DFT results

Calculations on the reaction Ni(iPr-amd)2* → Ni(iPr-amd)* + iPr-amd* on Al/Ni-terminated NiAl(110) (iPr-amd: N,N'-diisopropylacetamidinate) with harmonic transition-state theory on RPBE//rev-vdW-DF2 (remark: the barrier may be far too high, as the path may not begin at the reactant's lowest pose; only an estimate, as no saddle converged; the reactant is unbound in this method, so this means little) yield a log10 of the forward rate coefficient in s⁻¹ at 200 °C of 1.0, a log10 of the forward rate coefficient in s⁻¹ at 300 °C of 3.2 and a log10 of the forward rate coefficient in s⁻¹ at 400 °C of 4.7.

With harmonic transition-state theory on RPBE//rev-vdW-DF2, we obtain for the reaction SiF3CH3* → SiF2CH3* + F* on Si-terminated tetragonal MoSi2(112) (remark: the reactant is unbound in this method, so this means little) a log10 of the forward rate coefficient in s⁻¹ at 200 °C of -1.8, a log10 of the forward rate coefficient in s⁻¹ at 300 °C of 0.6 and a log10 of the forward rate coefficient in s⁻¹ at 400 °C of 2.3.

Calculations on the transfer of one H atom from adsorbed cyclo[CH2CH2CHCHCH] to the Al-terminated (100) face of RuAl to leave adsorbed CpH with harmonic transition-state theory on r²SCAN+rVV10//rev-vdW-DF2 (remark: the same calculation in rev-vdW-DF2 missed its lab check on barriers) yield a log10 of the forward rate coefficient in s⁻¹ at 200 °C of 1.9, a log10 of the forward rate coefficient in s⁻¹ at 300 °C of 3.9, a log10 of the forward rate coefficient in s⁻¹ at 400 °C of 5.2 and a log10 kb (s⁻¹ per site, unit coverages) at 300 °C of 5.9.

With harmonic transition-state theory on rev-vdW-DF2, we obtain for the reaction CH2CHCH* → CH2CHC* + H* on Rh(111) (remark: this method missed its lab check on barriers) a log10 of the forward rate coefficient in s⁻¹ at 200 °C of 10.7, a log10 of the forward rate coefficient in s⁻¹ at 300 °C of 11.1, a log10 of the forward rate coefficient in s⁻¹ at 400 °C of 11.4 and a log10 kb (s⁻¹ per site, unit coverages) at 300 °C of 8.4.

Calculations on formation of cyclo[CCCH2CH2CHCHCHCH2]* and H* from cyclo[CCH2CH2CHCHCHCH2CH]* on the IrAl(110) facet with Al/Ir termination with harmonic transition-state theory on optB88-vdW//rev-vdW-DF2 (remark: the same calculation in rev-vdW-DF2 missed its lab check on barriers) yield a log10 of the forward rate coefficient in s⁻¹ at 200 °C of 13.0, a log10 of the forward rate coefficient in s⁻¹ at 300 °C of 13.1, a log10 of the forward rate coefficient in s⁻¹ at 400 °C of 13.1 and a log10 kb (s⁻¹ per site, unit coverages) at 300 °C of 6.2.

With harmonic transition-state theory on r²SCAN+rVV10//rev-vdW-DF2, we obtain for dissociation of adsorbed SiH2N(CH3)2 into SiHN(CH3)2* and H* on Si-terminated TaSi2(10-12) (remark: the same calculation in rev-vdW-DF2 missed its lab check on barriers) a log10 of the forward rate coefficient in s⁻¹ at 200 °C of 8.9, a log10 of the forward rate coefficient in s⁻¹ at 300 °C of 9.6, a log10 of the forward rate coefficient in s⁻¹ at 400 °C of 10.2 and a log10 kb (s⁻¹ per site, unit coverages) at 300 °C of 8.8.

Calculations on the reaction SiI2N(CH3)2* → SiIN(CH3)2* + I* on Si-terminated Mo3Si(110) with harmonic transition-state theory on optB88-vdW//rev-vdW-DF2 (remark: the same calculation in rev-vdW-DF2 missed its lab check on barriers; the saddle has no imaginary mode on a rigid slab) yield a log10 of the forward rate coefficient in s⁻¹ at 200 °C of 10.6, a log10 of the forward rate coefficient in s⁻¹ at 300 °C of 10.8, a log10 of the forward rate coefficient in s⁻¹ at 400 °C of 11.0 and a log10 kb (s⁻¹ per site, unit coverages) at 300 °C of 12.1.

Calculations on the reaction cyclo[C(CC)CHCHC(CO)CHCH]* → cyclo[C(CC)CHCHCCHCH]* + CO* on Ru(10-11) with harmonic transition-state theory on rev-vdW-DF2 (remark: this method missed its lab check on barriers) yield a log10 of the forward rate coefficient in s⁻¹ at 200 °C of 5.3, a log10 of the forward rate coefficient in s⁻¹ at 300 °C of 7.0, a log10 of the forward rate coefficient in s⁻¹ at 400 °C of 8.2 and a log10 kb (s⁻¹ per site, unit coverages) at 300 °C of 4.9.

With harmonic transition-state theory on optB88-vdW//rev-vdW-DF2, we obtain for the reaction C2H2(a) → CHC(a) + H(a) on RhSi(011) in the MnP structure with Si termination (axes b < a < c) (remark: the same calculation in rev-vdW-DF2 missed its lab check on barriers) a log10 of the forward rate coefficient in s⁻¹ at 200 °C of -0.1, a log10 of the forward rate coefficient in s⁻¹ at 300 °C of 2.2, a log10 of the forward rate coefficient in s⁻¹ at 400 °C of 3.9, a log10 kb (s⁻¹ per site, unit coverages) at 300 °C of 7.7 and a log10 of the fraction of gas-phase collisions with the surface that lead to reaction at 300 °C of 0.0.

Calculations on CH3C(O)CHC(O)CHO* + O* → CH3C(O)CHC(O)CO* + OH* on Cu(111) with harmonic transition-state theory on optB88-vdW//rev-vdW-DF2 (remark: the same calculation in rev-vdW-DF2 missed its lab check on barriers; the barrier may be too low, as DFT didn't follow the whole path) yield a log10 of the forward reaction rate per site in s⁻¹ at unit coverages and 200 °C of 6.1, a log10 of the forward reaction rate per site in s⁻¹ at unit coverages and 300 °C of 7.6, a log10 of the forward reaction rate per site in s⁻¹ at unit coverages and 400 °C of 8.7 and a log10 kb (s⁻¹ per site, unit coverages) at 300 °C of 5.1.

Calculations on CH2N* → HCN* + H* on N/Ti-terminated TiN(100) with harmonic transition-state theory on RPBE//rev-vdW-DF2 yield a log10 of the forward rate coefficient in s⁻¹ at 200 °C of 1.1, a log10 of the forward rate coefficient in s⁻¹ at 300 °C of 3.1, a log10 of the forward rate coefficient in s⁻¹ at 400 °C of 4.5 and a log10 kb (s⁻¹ per site, unit coverages) at 300 °C of 13.1.

Calculations on CNH* → NH* + C* on Ni(111) with harmonic transition-state theory on RPBE//rev-vdW-DF2 yield a log10 of the forward rate coefficient in s⁻¹ at 200 °C of -8.4, a log10 of the forward rate coefficient in s⁻¹ at 300 °C of -5.0, a log10 of the forward rate coefficient in s⁻¹ at 400 °C of -2.5 and a log10 kb (s⁻¹ per site, unit coverages) at 300 °C of 1.0.

Calculations on the surface reaction Ir(PF3)2_ads → Ir(PF3)_ads + PF3_ads over Ir(111) with harmonic transition-state theory on r²SCAN+rVV10//rev-vdW-DF2 (remark: the same calculation in rev-vdW-DF2 missed its lab check on barriers; the saddle has no imaginary mode on a rigid slab) yield a log10 of the forward rate coefficient in s⁻¹ at 200 °C of 8.4, a log10 of the forward rate coefficient in s⁻¹ at 300 °C of 9.1, a log10 of the forward rate coefficient in s⁻¹ at 400 °C of 9.6 and a log10 kb (s⁻¹ per site, unit coverages) at 300 °C of 8.7.

With harmonic transition-state theory on optB88-vdW//rev-vdW-DF2, we obtain for the reaction Si2H6* → 2 SiH3* on Si-terminated ZrSi2(021) (axes c < a < b) (remark: the same calculation in rev-vdW-DF2 missed its lab check on barriers; a pose with a barely broken bond is lower; DFT didn't follow the whole path) a log10 of the forward rate coefficient in s⁻¹ at 200 °C of 11.5, a log10 of the forward rate coefficient in s⁻¹ at 300 °C of 11.7 and a log10 of the forward rate coefficient in s⁻¹ at 400 °C of 11.9.

Calculations on SiF(CH3)2(a) → Si(CH3)2(a) + F(a) on the Mo(110) facet with harmonic transition-state theory on rev-vdW-DF2 (remark: this method missed its lab check on barriers) yield a log10 of the forward rate coefficient in s⁻¹ at 200 °C of 8.0, a log10 of the forward rate coefficient in s⁻¹ at 300 °C of 8.9, a log10 of the forward rate coefficient in s⁻¹ at 400 °C of 9.6 and a log10 kb (s⁻¹ per site, unit coverages) at 300 °C of 8.9.

With harmonic transition-state theory on r²SCAN+rVV10//rev-vdW-DF2, we obtain for hydrogen loss from adsorbed SiHCl3 (SiHCl3* → SiCl3* + H*) on the Si/Ti-terminated C54-TiSi2(131) slab with bulk axes a < b < c (remark: the same calculation in rev-vdW-DF2 missed its lab check on barriers; further bonds break past the saddle) a log10 of the forward rate coefficient in s⁻¹ at 200 °C of 11.1, a log10 of the forward rate coefficient in s⁻¹ at 300 °C of 11.5, a log10 of the forward rate coefficient in s⁻¹ at 400 °C of 11.8, a log10 kb (s⁻¹ per site, unit coverages) at 300 °C of 0.7 and a log10 of the fraction of gas-phase collisions with the surface that lead to reaction at 300 °C of 0.0.

Calculations on the reaction Ti(N(CH3)2)2Cl* + Al(CH3)2Cl2* → Ti(N(CH3)2)2(CH3)Cl* + Al(CH3)Cl2* on Al-terminated γ-TiAl(110) with harmonic transition-state theory on optB88-vdW//rev-vdW-DF2 (remark: the same calculation in rev-vdW-DF2 missed its lab check on barriers; the program warned about an electronic state; close to its periodic image, so may depend on the cell's size; only an estimate, as no saddle converged) yield a log10 of the forward reaction rate per site in s⁻¹ at unit coverages and 200 °C of -3.2, a log10 of the forward reaction rate per site in s⁻¹ at unit coverages and 300 °C of -1.0, a log10 of the forward reaction rate per site in s⁻¹ at unit coverages and 400 °C of 0.6 and a log10 kb (s⁻¹ per site, unit coverages) at 300 °C of 1.1.

Calculations on cyclo[C(CH2CH3)(SiI2)CHCHCHCH]* → EtCp* + SiI2* on Ni/Si-terminated NiSi(111) with harmonic transition-state theory on rev-vdW-DF2 (remark: this method missed its lab check on barriers) yield a log10 of the forward rate coefficient in s⁻¹ at 200 °C of 7.9, a log10 of the forward rate coefficient in s⁻¹ at 300 °C of 8.9 and a log10 of the forward rate coefficient in s⁻¹ at 400 °C of 9.7.

Calculations on the reaction SiHI3* → SiI3* + H* on Ru/Si-terminated CsCl-type RuSi(110) with harmonic transition-state theory on rev-vdW-DF2 (remark: this method missed its lab check on barriers; the path may rise further; it probably has a faster way to split; only an estimate, as no saddle converged) yield a log10 of the forward rate coefficient in s⁻¹ at 200 °C of 11.1, a log10 of the forward rate coefficient in s⁻¹ at 300 °C of 11.4, a log10 of the forward rate coefficient in s⁻¹ at 400 °C of 11.6, a log10 kb (s⁻¹ per site, unit coverages) at 300 °C of -2.5 and a log10 of the fraction of gas-phase collisions with the surface that lead to reaction at 300 °C of 0.0.

Calculations on W–(CH3)3CN bond cleavage in adsorbed W((CH3)3CN) on W(110), with both fragments staying adsorbed with harmonic transition-state theory on RPBE//rev-vdW-DF2 (remark: a bond is so stretched that an adsorbate may be little more than its pieces; a ligand is bound by another atom than usual; the saddle has no imaginary mode on a rigid slab; the path may not begin at the reactant's pose) yield a log10 of the forward rate coefficient in s⁻¹ at 200 °C of 3.8, a log10 of the forward rate coefficient in s⁻¹ at 300 °C of 5.3 and a log10 of the forward rate coefficient in s⁻¹ at 400 °C of 6.3.

With harmonic transition-state theory on optB88-vdW//rev-vdW-DF2, we obtain for the reaction Al(N(CH3)2)Br* → Al(N(CH3)2)* + Br* on Al/Sc-terminated Al3Sc(111) (remark: the same calculation in rev-vdW-DF2 missed its lab check on barriers) a log10 of the forward rate coefficient in s⁻¹ at 200 °C of 9.6, a log10 of the forward rate coefficient in s⁻¹ at 300 °C of 10.3, a log10 of the forward rate coefficient in s⁻¹ at 400 °C of 10.9 and a log10 kb (s⁻¹ per site, unit coverages) at 300 °C of 11.1.

Calculations on the reaction TaNCl* + H* → TaN* + HCl* on N-terminated ε-TaN(10-11) with harmonic transition-state theory on optB88-vdW//rev-vdW-DF2 (remark: the same calculation in rev-vdW-DF2 missed its lab check on barriers; only an estimate, as no saddle converged; a reactant or product has no intact minimum) yield a log10 of the forward reaction rate per site in s⁻¹ at unit coverages and 200 °C of -24.9, a log10 of the forward reaction rate per site in s⁻¹ at unit coverages and 300 °C of -18.2 and a log10 of the forward reaction rate per site in s⁻¹ at unit coverages and 400 °C of -13.6.

With harmonic transition-state theory on rev-vdW-DF2, we obtain for Cl elimination from cyclo[C(CH2CH3)(SiCl)CHCHCHCH]* to give cyclo[C(CH2CH3)(Si)CHCHCHCH]* + Cl* on the Si-terminated (011) face of IrSi (b < a < c) (remark: this method missed its lab check on barriers; the saddle has no imaginary mode on a rigid slab) a log10 of the forward rate coefficient in s⁻¹ at 200 °C of 10.0, a log10 of the forward rate coefficient in s⁻¹ at 300 °C of 10.5, a log10 of the forward rate coefficient in s⁻¹ at 400 °C of 10.8 and a log10 kb (s⁻¹ per site, unit coverages) at 300 °C of 10.4.

Calculations on dissociation of adsorbed SiHCl into SiH* and Cl* on Si-terminated NiSi2(111) with harmonic transition-state theory on optB88-vdW//rev-vdW-DF2 (remark: the same calculation in rev-vdW-DF2 missed its lab check on barriers) yield a log10 of the forward rate coefficient in s⁻¹ at 200 °C of 9.4, a log10 of the forward rate coefficient in s⁻¹ at 300 °C of 9.9, a log10 of the forward rate coefficient in s⁻¹ at 400 °C of 10.3 and a log10 kb (s⁻¹ per site, unit coverages) at 300 °C of 7.5.

With harmonic transition-state theory on RPBE//rev-vdW-DF2, we obtain for the dissociation AlH2(Me-amd)* → AlH2* + Me-amd* on the Al/Co-terminated CoAl(110) surface (Me-amd: N,N'-dimethylacetamidinate) (remark: the path may rise further; a much lower path may exist; only an estimate, as no saddle converged) a log10 of the forward rate coefficient in s⁻¹ at 200 °C of -13.8, a log10 of the forward rate coefficient in s⁻¹ at 300 °C of -9.7, a log10 of the forward rate coefficient in s⁻¹ at 400 °C of -6.9, a log10 kb (s⁻¹ per site, unit coverages) at 300 °C of 4.2 and a log10 of the fraction of gas-phase collisions with the surface that lead to reaction at 300 °C of -3.1.

Calculations on the reaction Mo((CH3)3CN)2(N(CH3)2)2* → Mo(CH3C(CH2)(CH3)N)((CH3)3CN)(N(CH3)2)2* + H* on Mo/N-terminated β-Mo2N(001) with harmonic transition-state theory on RPBE//rev-vdW-DF2 (remark: the program warned about an electronic state) yield a log10 of the forward rate coefficient in s⁻¹ at 200 °C of 3.2, a log10 of the forward rate coefficient in s⁻¹ at 300 °C of 4.7, a log10 of the forward rate coefficient in s⁻¹ at 400 °C of 5.8, a log10 kb (s⁻¹ per site, unit coverages) at 300 °C of 3.8 and a log10 of the fraction of gas-phase collisions with the surface that lead to reaction at 300 °C of -12.7.

Calculations on the reaction SiF2N(CH3)2* → N(CH3)2* + SiF2* on Si-terminated CoSi2(111) with harmonic transition-state theory on rev-vdW-DF2 (remark: this method missed its lab check on barriers) yield a log10 of the forward rate coefficient in s⁻¹ at 200 °C of 3.8, a log10 of the forward rate coefficient in s⁻¹ at 300 °C of 5.5, a log10 of the forward rate coefficient in s⁻¹ at 400 °C of 6.7 and a log10 kb (s⁻¹ per site, unit coverages) at 300 °C of 10.1.

With harmonic transition-state theory on r²SCAN+rVV10//rev-vdW-DF2, we obtain for the reaction Al(C2H5)3I* + Cu* → Al(C2H5)2I* + Cu(C2H5)* on Al-terminated θ-CuAl2(001) (remark: the same calculation in rev-vdW-DF2 missed its lab check on barriers; the surface itself rearranges; the saddle is only one stage's, and another may be higher; DFT didn't follow the whole path; further bonds break past the saddle) a log10 of the forward reaction rate per site in s⁻¹ at unit coverages and 200 °C of 3.2, a log10 of the forward reaction rate per site in s⁻¹ at unit coverages and 300 °C of 4.8 and a log10 of the forward reaction rate per site in s⁻¹ at unit coverages and 400 °C of 6.0.

Calculations on the conversion of adsorbed NH3 and adsorbed fluorine into adsorbed NH2 and adsorbed HF on Co/Si-terminated CoSi(100) with harmonic transition-state theory on optB88-vdW//rev-vdW-DF2 (remark: the same calculation in rev-vdW-DF2 missed its lab check on barriers) yield a log10 of the forward reaction rate per site in s⁻¹ at unit coverages and 200 °C of -0.9, a log10 of the forward reaction rate per site in s⁻¹ at unit coverages and 300 °C of 1.5, a log10 of the forward reaction rate per site in s⁻¹ at unit coverages and 400 °C of 3.1 and a log10 kb (s⁻¹ per site, unit coverages) at 300 °C of 10.9.

Calculations on the reaction AlH(N(CH3)2)2* → AlH(N(CH3)2)* + N(CH3)2* on Al-terminated Al3Ta(110) with harmonic transition-state theory on rev-vdW-DF2 (remark: this method missed its lab check on barriers) yield a log10 of the forward rate coefficient in s⁻¹ at 200 °C of 2.2, a log10 of the forward rate coefficient in s⁻¹ at 300 °C of 4.2, a log10 of the forward rate coefficient in s⁻¹ at 400 °C of 5.5, a log10 kb (s⁻¹ per site, unit coverages) at 300 °C of 7.5 and a log10 of the fraction of gas-phase collisions with the surface that lead to reaction at 300 °C of 0.0.